r2SCAN+D3(BJ) gives PdAl3 (space group Pnma) an electronic density of states near the Fermi level (within about 0.4 eV) of 0.235 states/eV per atom. DFT-PBEsol predicts that AlGa2Ni3 (space group No. 164) has an electronic density of states near the Fermi level (within about 0.4 eV) of 0.450 states/eV per atom. GAM predicts that a cadmium dopant on a zinc site (12-fold site) in Zn3Cu2Sc2 (space group No. 12) (on 1 of 12 sublattice sites) has an electronic density of states near the Fermi level (within about 0.4 eV) of 0.590 states/eV per atom. GAM gives Ba substituting for K in KCu4S3 (space group P4/mmm) (1 in 4) an electronic density of states near the Fermi level (within about 0.4 eV) of 0.460 states/eV per atom. DFT-PBEsol predicts that a zirconium dopant on a niobium site (site 3 of 5) in SnVNb14 (space group No. 123) (on 1 of 28 sublattice sites) has an electronic density of states near the Fermi level (within about 0.4 eV) of 1.160 states/eV per atom. HSE12s predicts that C38-type manganese aluminum germanide has an electronic density of states near the Fermi level (within about 0.4 eV) of 0.282 states/eV per atom, a degree of spin polarisation around E_F of -21.37 % and a largest single-site spin moment (m_max) of 3.810 μB. When MnAlGe (P4/nmm) is measured, the ordered moment is 1.7 μB (Cu2Sb type, for Mn, M(I) site). DFT-r2SCAN gives IrSrBN (space group No. 129) an electronic density of states near the Fermi level (within about 0.4 eV) of 0.390 states/eV per atom. HSEsol predicts that a gallium dopant on a tin site in SnV3Ta2 (space group No. 194) (16.7% Ga-doped) has an electronic density of states near the Fermi level (within about 0.4 eV) of 0.833 states/eV per atom. EV93 predicts that a zirconium dopant on a calcium site in FeCaPN (space group No. 129) (on 1 of 8 sublattice sites) has an electronic density of states near the Fermi level (within about 0.4 eV) of 0.437 states/eV per atom. DFT-PBEsol predicts that Ta7Ni6 (space group R-3m) has an electronic density of states near the Fermi level (within about 0.4 eV) of 0.928 states/eV per atom. r2SCAN+SOC predicts that Mo4CrTaC4 (space group No. 10) has an electronic density of states near the Fermi level (within about 0.4 eV) of 0.556 states/eV per atom, a largest single-site spin moment (m_max) of 2.322 μB, a max. abs. orbital moment on a single atom of 0.010 μB and an energy relative to the composition-weighted average of TaMo2C2 and CrMo2C2 in their R-3m forms of 15.50 meV per atom. SG4 gives a neutral germanium-on-iridium antisite defect in Ir4Ca3Ge4 (space group No. 217) (33-atom supercell) an electronic density of states near the Fermi level (within about 0.4 eV) of 0.293 states/eV per atom. r2SCAN+rVV10 predicts that a neutral gallium-on-platinum antisite defect (site 3 of 4) in Ga2Pt9Fe (space group No. 123) (48-atom supercell) (remark: not the ground state) has an electronic density of states near the Fermi level (within about 0.4 eV) of 0.543 states/eV per atom, a degree of spin polarisation around E_F of 1.71 %, a net spin magnetisation per cell of 20.35 μB and a largest single-site spin moment (m_max) of 3.656 μB. vdW-DF3-opt2 predicts that a lithium dopant on a magnesium site (next to 1 Au, 8 Mg and 3 Pt) in Au2Pt2Mg7 (space group No. 44) (7.14% Li-doped) has an electronic density of states near the Fermi level (within about 0.4 eV) of 0.337 states/eV per atom. DFT-HSE06 gives a bismuth dopant on an antimony site in HgSb2 (space group No. 164) (5.56% Bi-doped) an electronic density of states near the Fermi level (within about 0.4 eV) of 0.280 states/eV per atom. HISS predicts that a germanium dopant on a silicon site in Ir3Si (space group No. 140) (25% Ge-doped) has an electronic density of states near the Fermi level (within about 0.4 eV) of 0.342 states/eV per atom. DFT-HSE06 predicts that Pb substituting for Si (site 2 of 3) in a sheet of Ge2Si3C5 (1 in 12) (remark: doubtful: this method may have relaxed the cell to another structure than the given one) has an electronic density of states near the Fermi level (within about 0.4 eV) of 0.080 states/eV per atom. r2SCAN+D3(BJ)-ATM gives Sc3S4 (space group No. 2) an electronic density of states near the Fermi level (within about 0.4 eV) of 0.295 states/eV per atom. vdW-DF2 gives a neutral cobalt interstitial in Ga3Co2Sr (space group No. 63) (24-atom supercell) an electronic density of states near the Fermi level (within about 0.4 eV) of 0.770 states/eV per atom, a degree of spin polarisation around E_F of -13.72 %, a net spin magnetisation per cell of 2.265 μB and a largest single-site spin moment (m_max) of 1.242 μB. DFT-PBEsol gives a rhodium dopant on an indium site in InNi3 (space group No. 194) (on 1 of 6 sublattice sites) an electronic density of states near the Fermi level (within about 0.4 eV) of 1.288 states/eV per atom and a largest single-site spin moment (m_max) of 0.299 μB. optB88-vdW predicts that a phosphorus dopant on a sulfur site in Sc5Sb3S (space group No. 162) (on 1 of 6 sublattice sites) has an electronic density of states near the Fermi level (within about 0.4 eV) of 0.742 states/eV per atom. DFT-HSE06 gives a neutral silver-on-aluminum antisite defect in AlAg5 (space group No. 123) (24-atom supercell) an electronic density of states near the Fermi level (within about 0.4 eV) of 0.255 states/eV per atom. DFT-HSE06 predicts that an yttrium dopant on a scandium site in PdScSi (space group No. 157) (on 1 of 9 sublattice sites) has an electronic density of states near the Fermi level (within about 0.4 eV) of 0.396 states/eV per atom. DFT-r2SCAN predicts that a phosphorus dopant on an oxygen site (4-fold site) in BaO2F (space group No. 160) (on 1 of 16 sublattice sites) has an electronic density of states near the Fermi level (within about 0.4 eV) of 0.753 states/eV per atom.